Simulation summary

When Al6Si5 (aluminum silicide) in R-3c (in the Al6Ge5 lattice) is calculated with r2SCAN+D3(BJ), the directional harmonic mean hole mass ⟨1/mh*⟩⁻¹ is 0.364 m0.
We ran EV93 on BaSrAl2F10 in C2 (on the lattice of BaSrGa2F10) (remark: doubtful) and found that its directional harmonic mean hole mass ⟨1/mh*⟩⁻¹ is 8.210 m0.